1. monoclinic BaBi2As in C2/m: GAM calculated E_gap 0.00 eV
2. TaVSi in Pnma, (001) surface, 7.8 Å film: HSE calculated E_gap 0.00 eV
3. rhombohedral CdInPSe in R3m: r²SCAN calculated E_gap 0.94 eV
4. tetragonal ScFeC2(100) in P4/nmm, film thickness 8.3 Å: HSE calculated E_gap 0.00 eV
5. ScPd2AgGa2 in P-3m1: HISS calculated E_gap 0.00 eV
6. Mg2Rh, (110) film, about 11 Å thick, with Al for the outermost Mg: rMS-RPBEl calculated E_gap 0.00 eV
7. CdI2-type calcium iodide: evGW0@r²SCAN calculated E_gap 6.52 eV; vs measured: band gap = 6.0 eV
8. Ru2AlGa3 in C2: HSE03 calculated E_gap 0.43 eV